[r2SCAN+rVV10//rev-vdW-DF2] CH3 adsorbed on Si-terminated PtSi(011) (axes b < a < c) with 17.7 Pt per nm² adsorbed beforehand, 1.58 nm² cell (remark: the same calculation in rev-vdW-DF2 missed its lab check on clean surfaces): adsorption energy (negative values indicate binding) = -2.08 eV, adsorption energy relative to that on the clean surface (positive = destabilized) = 1.00 eV
[RPBE//r2SCAN+rVV10] hydroxylated wurtzite ZnO(0001) with 5.6 bridging OH/nm², reaction OH* + H2S → SH* + H2O (surface group's replacement), 1.08 nm² cell (remark: not checked against measurements; the polar slab has an unscreened field; the product isn't quite the equation's): ΔE_rxn from the separated reactants to the adsorbed products, prior to desorption = -1.27 eV
[PBEsol (partly with r2SCAN force constants) + T-matrix] cassiterite (SnO2), chromium-on-tin substitution (Cr_Sn), neutral, 2 unpaired electrons (remark: not checked against measurements; leaves out scattering by the defect's spin or reorientation; sensitive to a small gap between the defect's levels): lowest resonant phonon-scattering frequency, sharp or broad, from the scattering phase shifts = 3.9 THz
[PBEsol on HSE06 geometries] alpha-quartz SiO2 (space group P3221), S on O's site next to S on O's site, charge +1, spin 1/2, about C2 symmetry, nucleus: O with 2 Si at 1.60 to 1.62 Å, 3.08 Å from the atom with the most spin, mean of 2 alike: isotropic ¹⁷O HFCC = 0.78 MHz, A_dip(¹⁷O) (A∥ = A_iso + 2A_dip) = -0.50 MHz, eQV_zz/h at the ¹⁷O nucleus = -5.22 MHz, Voronoi atomic spin population ρ = 0.003 electrons
[binary-encounter-Bethe (BEB) theory on G0W0 levels//ωB97X-D3(BJ)] gaseous IF4, name: iodine tetrafluoride (remark: this method missed its lab check): maximum total ionisation cross section by electron impact = 8.78 Å²
[transition-state theory with Eckart tunneling on PW6B95-D3(BJ)//ωB97X-D3(BJ)] gas-phase reaction MoI4 + CH3OH → Mo(CH3O)I3 + HI (remark: the same calculation in ωB97M-V missed its lab check on rates): decadic logarithm of the reaction rate constant in cm³ per molecule per second at 100 °C in the high-pressure limit = -18.8, decadic logarithm of the reaction rate constant in cm³ per molecule per second at 200 °C in the high-pressure limit = -17.8, decadic logarithm of the reaction rate constant in cm³ per molecule per second at 300 °C in the high-pressure limit = -17.0, decadic logarithm of the reaction rate constant in cm³ per molecule per second at 400 °C in the high-pressure limit = -16.5
[LAK on r2SCAN geometries] amorphous oxide with a metal composition of In:Ga:Zn = 2:3:1, In atom (neighbours O at 2.07, 2.12 and 2.16 Å; H at 1.97 Å; nearest metal Ga at 2.99 Å; 1.79 Å from the defect) at an O vacancy with one H 2.3 Å away (charge 0; as H on metal; the missing O was bonded to 2 In and 1 Ga; the metals nearest to the vacant site are Ga at 1.7 Å, In at 1.8 Å, In at 2.5 Å, Ga at 2.9 Å and Zn at 3.1 Å) (remark: not checked against measurements; a learned potential made the glass; the isotropic part lacks core polarization; this form is never the stable one in HSE06): ¹¹⁵In isotropic hyperfine coupling constant = 1248 MHz, A_min(¹¹⁵In) (hyperfine principal value of smallest magnitude) = 1187 MHz, principal hyperfine parameter Aii of ¹¹⁵In (second largest in magnitude) = 1204 MHz, largest-magnitude principal value of the ¹¹⁵In hyperfine tensor = 1353 MHz
[HSE06 on r2SCAN+rVV10 geometries] polar o-phase (Pca21) Hf0.5Zr0.5O2 (011) film with 8 layers of metal ions and vacuum on both sides, polar axis c, Hf and Zr in alternate planes, with 1 × (O added as a peroxide) on each face per 37 Å² cell, faces named by its polarization as cut (remark: not checked against measurements; the film left that phase as it relaxed, and what it became depends on the search; the bare film is only metastable): E_ads per O bound as peroxide (vs. bare film + O2, negative if favorable) = -0.686 eV
[r2SCAN with a full core hole] amorphous indium-zinc oxide (1:5 In:Zn), O atom (neighbours Zn at 1.92 Å (which has 4 O), Zn at 1.93 Å (4 O), Zn at 1.98 Å (4 O), Zn at 2.11 Å (5 O)), defect-free, quenched sample 6, 1 eV broadening, energy scale calibrated to ZnO's measured peak (remark: such values missed their lab check; a learned potential made the glass): oxygen K-edge photoabsorption onset (defined by σ reaching 0.25 Mb) = 531.79 eV, center of gravity of the O K-edge absorption from 528 to 548 eV = 538.63 eV, O K-edge XAS peak position (1st of 4 peaks) = 534.5 eV, O K-edge absorption peak energy (2nd of 4 peaks) = 537.5 eV, E_peak (O K-edge absorption, peak 3 of 4) = 540.3 eV, position of the 4th of 4 absorption peaks at the O K edge = 546.0 eV
[DD-PBE0 on HSE06 geometries] β-Ga2O3 (space group C2/m), Hf on Ga's site next to Zn on Ga's site, charge +1, spin 1/2, on the Ga site with 4 O at a mean 1.84 Å and the Ga site with 6 O at a mean 2.00 Å, about C1 symmetry, nucleus: Ga with 4 O at 1.82 to 1.87 Å, 3.19 Å from the atom with the most spin (remark: the sign means little, as η is near 1): e²qQ/h for ⁶⁹Ga = 19.4 MHz
[r2SCAN ΔSCF on r2SCAN+rVV10 geometries] bare W(110), O atom (bonded to O, and to W of the surface) of intact adsorbed O2, coverage 0.88 per nm² (remark: its lab check passed, but had no case like this; at best metastable, as a reacted form is lower): BE(O 1s) relative to the Fermi edge with single-line experimental calibration = 532.43 eV
[r2SCAN+rVV10] initially bare Si0.5Ge0.5(100), with buckled dimers (p(2×2)), after adsorbing 1.6 O per nm², 1.23 nm² cell (remark: a rebuilt layer, which a real surface needn't reach; one random arrangement of the alloy; this method missed its lab check on level shifts): surface-modification-induced change in vacuum level relative to the electrostatic potential at the slab center = 0.17 eV
[DFT-HSE06] HfSiO4 (space group I41/amd), Sb on Hf's site, net spin 1 μB at charge -4 and 0 μB at charge -5 (remark: one charge is never the lowest (negative U); it has rearranged away from the named sites; an unsure charge correction; such values missed their lab check): energy released on relaxing charge state -4 from the equilibrium geometry of charge state -5 to its own = 1.28 eV, Huang–Rhys factor on the q = -4 potential energy surface, starting from the q = -5 structure = 36, accepting-mode phonon energy ħΩ for charge state -4, along the -4/-5 configuration coordinate = 30 meV, energy released on relaxing charge state -5 from the equilibrium geometry of charge state -4 to its own = 1.23 eV, Huang–Rhys factor on the q = -5 potential energy surface, starting from the q = -4 structure = 35, accepting-mode phonon energy ħΩ for charge state -5, along the -4/-5 configuration coordinate = 29 meV
[DD-RSH-CAM] ordered In0.75Al0.25As (space group P-43m, no. 215), strontium-on-aluminum substitution (Sr_Al), an ordered alloy (remark: this method missed its lab check on levels): ZPL energy for electron capture by the 0 charge state = 0.79 eV, relaxation energy for electron capture in charge state 0 = 0.12 eV, mean phonon energy Eph for capture of an electron by the 0 charge state = 20 meV, lower limit of the Huang-Rhys parameter for electron capture at q = 0 = 6.2, classical barrier height Eb for radiationless electron capture at defect charge 0 = 0.89 eV, Eem (radiative e⁻ capture, initial charge 0) = 0.67 eV
[DFT-HSE06] wurtzite AlN (space group P63mc), Be on Al's site next to Li on Al's site, charge -1, spin 1, about C1 symmetry, nucleus: Al with 4 N at 1.85 to 1.92 Å, 3.09 Å from the atom with the most spin (remark: the isotropic part lacks core polarization): ²⁷Al isotropic hyperfine coupling constant = -13.2 MHz, b(²⁷Al) = (A∥ − A_iso)/2 = 0.51 MHz
[PBEsol ΔSCF on r2SCAN+rVV10 geometries] hydroxylated monoclinic ZrO2(-111), with 4.5 bridging OH per nm², C atom (bonded to 3 H and C) of intact adsorbed EtI, coverage 0.75 per nm² (remark: not checked against measurements): core-level C 1s binding-energy shift (relative to C bonded to 3 H and C in gaseous EtI) = -0.90 eV
[DFT-HSE06] MgO (space group Fm-3m), Au on Mg's site, net spin 1 μB at charge +2 and 2 μB at charge +1 (remark: the spin is unsure; such values missed their lab check): free-to-bound emission linewidth at 0 K (electron capture in charge state +2) = 0.83 eV
[PBEsol ΔSCF on r2SCAN+rVV10 geometries] amorphous Si3N4 with 4.3 NH2 and 4.3 NH per nm², C atom (in a molecule with no bond to the surface; bonded to 3 H and C; one of 2 alike) of intact adsorbed Ru(EtCp)2, coverage 0.86 per nm² (remark: not checked against measurements; one small patch, and a learned potential made the glass; the surface is metastable, as it has a lower form): core-level C 1s binding-energy shift (relative to C bonded to 3 H and C in gaseous Ru(EtCp)2) = -1.17 eV
[DD-RSH-CAM] 1T-HfS2, interstitial potassium (K_i) (remark: a lower state may be missing; this method missed its lab check): upper limit of the stable charge-state range = 1 e, lower end of the stable charge-state range = 0.00 e
[HISS] monoclinic HfO2 (space group P21/c), In on Hf's site next to interstitial H, net spin 1 μB at charge -1 and 0 μB at charge -2, in a metastable form at charge -1 (remark: one charge is never the lowest (negative U); the pair isn't bound at some charges; such values missed their lab check): energy released on relaxing charge state -1 from the equilibrium geometry of charge state -2 to its own = 1.87 eV, Huang–Rhys factor on the q = -1 potential energy surface, starting from the q = -2 structure = 55, accepting-mode phonon energy ħΩ for charge state -1, along the -1/-2 configuration coordinate = 31 meV, energy released on relaxing charge state -2 from the equilibrium geometry of charge state -1 to its own = 2.31 eV, Huang–Rhys factor on the q = -2 potential energy surface, starting from the q = -1 structure = 55, accepting-mode phonon energy ħΩ for charge state -2, along the -1/-2 configuration coordinate = 40 meV
[DFT-r2SCAN] GaAs (space group F-43m, no. 216), As vacancy at the As core of the vacancy-type Frank partial dislocation, Burgers vector 1/3⟨111⟩, line along ⟨110⟩, fault plane (111), lowest core structure found, one defect per 16.0 Å of line (remark: not checked against measurements): bulk defect level (+1/-1) above Ev = 0.57 eV, bulk defect level (-1/-3) above Ev = 0.81 eV
[rev-vdW-DF2] splitting of SiH(CH3)3* into SiH(CH3)2* and CH3* on the (110) face of molybdenum with preadsorbed bromine at 5.3 × 10¹⁴ cm⁻², 1.12 nm² cell (remark: this method missed its lab check on clean surfaces' barriers; the layer rearranges into a higher form than its reference, and a lower one may exist; any barrier to entering the layer is left out; only an estimate, as no saddle converged): TS energy vs. gas-phase reactant = 0.20 eV
[ωB97X-D3(BJ)] gas-phase reaction TiH3F + H2 → TiH4 + HF: r_Ti–H (new bond in product 1) = 1.69 Å, Mayer bond order (MBO) of the newly formed Ti–H bond in the first product = 0.97, Hirshfeld charge of Ti in the first product = 0.57 e, length of the newly formed H–F bond in the second product = 0.93 Å, H–F Mayer bond order in the second product (new bond) = 0.97
[PBEsol on r2SCAN+rVV10 geometries] a free-standing (100) film of 6 cation layers cut from cubic (fluorite, Fm-3m) CeO2, with 1 × (3 O replaced by 2 N) on each face per 29 Å² cell (remark: not checked against measurements): E_surf (mean of both faces, relative to the crystal and free NH3 and H2O at 0 K) = 4.07 J m-2, energy relative to the bulk cubic (fluorite, Fm-3m) phase and free NH3 and H2O at 0 K = 1246.5 meV per cation, reaction energy per 3 O replaced by 2 N in the bare film, consuming NH3 and releasing H2O (negative if favorable) = 4.467 eV, absolute difference in E_vac between the top and bottom surfaces = 0.00 eV